Computed values

| compound | space group | system | method | remark | result |
|---|---|---|---|---|---|
| hexagonal Sc<sub>2</sub>InP | P6<sub>3</sub>/mmc, no. 194 | - | DFT-r2SCAN | - | shear modulus 45 GPa; tensile modulus 111 GPa |
| cubic Sr<sub>3</sub>Cr<sub>2</sub>Si<sub>3</sub>O<sub>12</sub> | Ia-3d, no. 230 | - | r2SCAN+U | - | shear modulus 91 GPa; tensile modulus 227 GPa |
| orthorhombic NaYB<sub>8</sub> (311) | Cmmm, no. 65 | - | DFT-r2SCAN | - | surface energy σ 1.95 J/m² |
| Cu3ZnPo4 | I-42m | - | r2SCAN+rVV10 | - | absolute reflectance anisotropy between polarizations at 633 nm 8 points |
| YCuZnAs2 | P3m1 | temperature: 900, bands: hse06, carriers: electrons, doping: 19 | AMSET without the carriers' screening of phonons (r2SCAN's bands fitted to HSE06's, with spin-orbit coupling) | - | electron mobility at 900 K (AMSET) 30 cm²/(V s); AMSET-calculated n-type mobility at 900 K along the axis with the second-highest mobility 36 cm²/(V s); fraction of electron scattering due to polar phonons in the pure crystal at 900 K 80 %; intrinsic electron–polar-phonon scattering rate at 900 K 96.9 per ps; AMSET-calculated mobility at 900 K for an electron concentration of 10¹⁹ cm⁻³ 29 cm²/(V s); electrical conductivity at an electron concentration of 10¹⁹ cm⁻³ and 900 K (AMSET) 88 S/cm |
| monoclinic LaBi<sub>2</sub> | C2/m, no. 12 | - | DFT-PBEsol | - | ω<sub>ln</sub> 8.1 meV; defect-free London length λ<sub>L</sub> 50 nm; clean-limit coherence length 6101 nm; λ⟨ω²⟩ 36 meV² |
| tetragonal CrGeTaN<sub>4</sub> | P4<sub>1</sub>22, no. 91 | - | DFT-r2SCAN | - | volume per atom 10.7 Å3/atom |
| monoclinic Sc<sub>8</sub>Hf<sub>3</sub>TaN<sub>12</sub> | C2/m, no. 12 | - | r2SCAN, from the Fermi surface | - | mean free-carrier plasma frequency ω<sub>pl</sub> 5.62 eV |
| tetragonal Sr<sub>2</sub>Nb<sub>5</sub>O<sub>9</sub> | P4/mmm, no. 123 | - | DFT-r2SCAN | - | compression modulus 198 GPa |
| AlSiPN4 | P21/m | temperature: 300, grain: 20 | DFT-r2SCAN | - | r2SCAN Boltzmann-transport lattice thermal conductivity κ<sub>l</sub> along the best-conducting direction at room temperature 167.20 W/mK; κ<sub>L</sub> (avg., isotopically pure, 300 K, r2SCAN-BTE) 109.15 W/mK; r2SCAN BTE 4ph share of heat-carrying phonon scattering at room temperature 2.4 %; thermal-conductivity-weighted median phonon mean free path at room temperature from r2SCAN BTE calculations 193.6 nm; a-axis lattice thermal conductivity at room temperature (r2SCAN, phonon BTE) 76.36 W/mK; lattice thermal conductivity along the b axis at room temperature (BTE, r2SCAN) 167.20 W/mK |
| rhombohedral Y<sub>3</sub>ScO<sub>6</sub> | R-3, no. 148 | - | r2SCAN0, of the electrons alone, at long wavelengths | - | optical anisotropy Δn 0.018; n 1.869 |
| monoclinic ZnAs<sub>2</sub> | P2<sub>1</sub>/c, no. 14 | - | AMSET without the carriers' screening of phonons (r2SCAN's bands fitted to HSE06's, with spin-orbit coupling) | - | electron mobility at 600 K (AMSET) 340 cm²/(V s); (S²σ)_max (n-type, T = 600 K, AMSET) 18.3 μW/(cm K²); Seebeck coefficient calculated with AMSET at 600 K and an electron concentration of 10¹⁹ cm⁻³ -219 μV/K; peak dimensionless figure of merit for electron carriers at 600 K with an assumed phonon thermal conductivity κ<sub>ph</sub> 0.62; AMSET-calculated n-type mobility at 600 K along the axis with the second-highest mobility 249 cm²/(V s); intrinsic electron–polar-phonon scattering rate at 600 K 20.4 per ps |
| trigonal TiSi<sub>3</sub>C<sub>4</sub> | P3m1, no. 156 | - | DFT-HSE06 | - | computed bandgap energy 1.73 eV |
| cubic TaNiGa (111) | F-43m, no. 216 | non-spin-polarized | DFT-r2SCAN | may be polar | surface energy σ 2.47 J/m² |
| rhombohedral Pt<sub>4</sub>PbGe<sub>6</sub>P<sub>6</sub> (10-11) | R-3, no. 148 | - | DFT-PBEsol | - | surface energy σ 1.14 J/m² |
| tetragonal Cu<sub>2</sub>ZnO<sub>2</sub> | P4<sub>1</sub>2<sub>1</sub>2, no. 92 | - | DFT-r2SCAN | - | magnetization M 0.00 μB/atom |